Simulation summary

| formula | space group | theory | result |
|---|---|---|---|
| Rb5Ti4O6F9 | C2/c | r²SCAN | energy gain on self-trapping of an excess electron 0.85 eV; depth of the electron polaron state below the conduction band minimum 1.98 eV; energy gain from electron self-localization on a metal or metalloid atom 0.85 eV |
| KTiO(OH)3 | R-3 | r2SCAN+rVV10 | energy gain on self-trapping of an excess electron 1.52 eV; depth of the electron polaron state below the conduction band minimum 3.24 eV |